First-principles data

Formula  Space group  System  Theory  εzz (z normal to the (001) plane) [%]
hafnium titanate  P-421m  +1% (001) biaxial strain  PBEsol  -0.594
Ti4O5  I4/m  -1% (001) biaxial strain  r²SCAN  0.444
Nb5Ru  P4/mmm  -1% (001) biaxial strain  r²SCAN  0.900
MnCu4Hg5  P4/mmm  -1.2% biaxial strain in the (001) plane  r²SCAN  1.485